LAK on r²SCAN geometries run on amorphous InGaZnO4 (cooled at 270 K/ps), O atom (bonded to 2 Ga and 1 Zn; 3.43 Å from the defect) at interstitial H (charge -1; as a hydroxyl; nearest metals Zn at 2.4 Å, Zn at 2.5 Å, In at 2.7 Å, In at 2.8 Å and Ga at 3.2 Å) (remark: such values missed their lab check; a learned potential made the glass; metals trap two of the electrons, and in HSE06 such forms are almost never as stable as charge +1) finished: nuclear quadrupole coupling constant C_Q of ¹⁷O = 3.66 MHz